Relaxed structures from a DFT study of N on C's site next to S on C's site in C (Fd-3m)

They can include metastable forms, forms that only their symmetry keeps from distorting, and reference structures, such as a clean host or a free molecule. Many lattices were held, and may come from another functional. Learned potentials proposed many of the starting structures, and made any amorphous part.

A supercell with the defect (214 C, 1 N and 1 S atoms, net moment 1 μB), relaxed in HSE06:
216
Lattice="0 0 10.6793 0 -10.6793 0 10.6793 0 0" pbc="T T T"
C 0.443 -10.238 0.445
C 4.006 -10.229 0.445
C 7.561 -10.239 0.444
C 2.214 -8.451 0.435
C 9.311 -8.485 0.443
C 5.779 -8.449 0.444
C 7.558 -6.677 0.446
C 3.993 -6.647 0.434
C 9.336 -4.902 0.441
C 0.474 -3.128 0.438
C 7.568 -3.112 0.446
C 5.802 -1.317 0.448
C 9.351 -1.341 0.444
C 0.303 -6.782 0.506
C 5.793 -4.888 0.451
C 4.065 -3.056 0.455
C 2.232 -1.326 0.451
N 2.544 -4.56 0.761
C 10.226 -9.355 1.337
C 3.112 -9.337 1.332
C 6.672 -9.341 1.336
C 1.312 -7.583 1.348
C 4.886 -7.551 1.334
C 8.441 -7.571 1.338
C 6.676 -5.782 1.337
C 8.457 -4.005 1.334
C 6.686 -2.217 1.339
C 10.248 -2.235 1.335
C 1.337 -0.442 1.337
C 4.902 -0.433 1.339
C 8.457 -0.449 1.336
C 10.199 -5.795 1.354
C 3.157 -5.718 1.376
C 4.926 -3.987 1.352
C 1.405 -3.947 1.386
C 3.134 -2.192 1.353
C 2.225 -10.229 2.226
C 5.786 -10.227 2.227
C 9.342 -10.239 2.227
C 0.436 -8.473 2.242
C 7.559 -8.456 2.227
C 4.001 -8.444 2.221
C 5.787 -6.668 2.229
C 9.323 -6.677 2.243
C 2.214 -6.648 2.214
C 0.468 -4.901 2.219
C 7.567 -4.894 2.228
C 5.802 -3.104 2.235
C 9.353 -3.118 2.221
C 0.451 -1.332 2.23
C 4.016 -1.315 2.235
C 7.572 -1.333 2.227
C 4.06 -4.883 2.28
C 2.236 -3.057 2.284
C 1.332 -9.349 3.121
C 4.894 -9.337 3.114
C 8.452 -9.346 3.114
C 3.114 -7.551 3.106
C 6.673 -7.564 3.115
C 10.228 -7.569 3.12
C 1.337 -5.781 3.119
C 4.922 -5.776 3.142
C 8.447 -5.786 3.122
C 3.133 -3.987 3.145
C 6.685 -4 3.122
C 10.247 -4.003 3.108
C 1.342 -2.194 3.145
C 4.903 -2.216 3.122
C 8.461 -2.225 3.114
C 3.119 -0.433 3.122
C 6.678 -0.442 3.116
C 10.234 -0.446 3.115
C 0.445 -10.238 4.008
C 4.007 -10.226 4.006
C 7.565 -10.234 4.005
C 5.784 -8.451 4.004
C 9.34 -8.457 4.005
C 2.224 -8.449 4
C 0.444 -6.674 4.003
C 4.009 -6.668 4.007
C 7.56 -6.673 4.008
C 2.231 -4.888 4.012
C 5.8 -4.891 4.019
C 9.348 -4.895 4.001
C 0.45 -3.109 4.009
C 4.015 -3.104 4.022
C 7.571 -3.113 4.006
C 2.228 -1.318 4.021
C 5.789 -1.33 4.009
C 9.347 -1.336 4.005
C 3.116 -9.341 4.892
C 6.673 -9.344 4.893
C 10.232 -9.348 4.892
C 1.334 -7.565 4.89
C 4.895 -7.564 4.893
C 8.449 -7.567 4.891
C 3.118 -5.782 4.895
C 6.677 -5.783 4.898
C 10.233 -5.785 4.89
C 1.336 -4.002 4.896
C 4.902 -4 4.904
C 8.457 -4.004 4.892
C 3.12 -2.217 4.905
C 6.678 -2.223 4.897
C 10.234 -2.225 4.895
C 1.336 -0.442 4.901
C 4.896 -0.441 4.897
C 8.455 -0.446 4.894
C 2.224 -10.239 5.781
C 5.785 -10.233 5.785
C 9.343 -10.237 5.783
C 0.442 -8.46 5.776
C 4.006 -8.455 5.779
C 7.562 -8.455 5.782
C 2.226 -6.676 5.778
C 5.787 -6.673 5.78
C 9.337 -6.677 5.775
C 0.442 -4.895 5.778
C 4.008 -4.893 5.786
C 7.559 -4.896 5.779
C 2.227 -3.112 5.787
C 5.787 -3.113 5.791
C 9.343 -3.114 5.781
C 0.446 -1.334 5.784
C 4.007 -1.333 5.791
C 7.565 -1.335 5.785
C 1.334 -9.36 6.658
C 4.894 -9.345 6.673
C 8.451 -9.347 6.671
C 3.117 -7.57 6.662
C 6.671 -7.566 6.67
C 10.227 -7.571 6.66
C 1.331 -5.789 6.664
C 4.902 -5.785 6.667
C 8.437 -5.787 6.656
C 3.114 -4.004 6.676
C 6.673 -4.003 6.676
C 10.227 -4.007 6.664
C 1.335 -2.223 6.672
C 4.895 -2.224 6.68
C 8.454 -2.226 6.673
C 3.116 -0.448 6.677
C 6.674 -0.446 6.674
C 10.232 -0.449 6.672
C 2.222 -8.484 7.532
C 0.436 -6.684 7.537
C 4.022 -6.675 7.545
C 9.313 -4.902 7.532
C 0.443 -10.242 7.559
C 4.006 -10.238 7.563
C 7.563 -10.236 7.563
C 5.784 -8.456 7.561
C 9.339 -8.459 7.559
C 7.555 -6.677 7.557
C 2.221 -4.9 7.555
C 5.781 -4.894 7.568
C 0.442 -3.11 7.554
C 4.002 -3.117 7.572
C 7.562 -3.114 7.563
C 2.225 -1.34 7.57
C 5.785 -1.335 7.567
C 9.343 -1.337 7.563
C 3.116 -9.354 8.446
C 10.228 -9.354 8.448
C 1.332 -7.61 8.395
C 4.899 -7.567 8.449
C 8.44 -7.571 8.447
C 3.132 -5.792 8.42
C 10.185 -5.791 8.403
C 1.322 -4.004 8.437
C 8.445 -4.007 8.446
C 6.671 -9.347 8.452
C 6.67 -5.785 8.453
C 4.889 -4.002 8.466
C 3.116 -2.234 8.467
C 6.676 -2.225 8.454
C 10.233 -2.226 8.452
C 1.334 -0.449 8.454
C 4.895 -0.445 8.454
C 8.453 -0.449 8.452
C 2.284 -6.779 9.204
C 0.327 -4.859 9.223
C 2.225 -10.237 9.342
C 5.787 -10.236 9.345
C 9.34 -10.242 9.342
C 0.436 -8.471 9.336
C 4.02 -8.471 9.336
C 7.556 -8.46 9.342
C 5.783 -6.674 9.343
C 9.318 -6.685 9.335
C 7.559 -4.895 9.341
C 5.79 -3.108 9.349
C 9.335 -3.111 9.341
C 0.446 -1.338 9.344
C 4.011 -1.331 9.349
C 7.565 -1.334 9.345
C 4 -4.899 9.367
C 2.22 -3.127 9.371
C 8.438 -9.36 10.233
C 1.33 -9.35 10.229
C 4.9 -9.348 10.231
C 3.126 -7.58 10.213
C 6.669 -7.565 10.233
C 10.174 -7.613 10.233
C 4.899 -5.78 10.236
C 8.445 -5.789 10.23
C 6.677 -4.002 10.235
C 10.219 -4.005 10.219
C 1.34 -2.224 10.238
C 4.927 -2.193 10.241
C 8.453 -2.223 10.233
C 3.117 -0.441 10.236
C 6.681 -0.441 10.236
C 10.235 -0.45 10.233
S 1.35 -5.863 10.257
C 3.169 -3.945 10.303
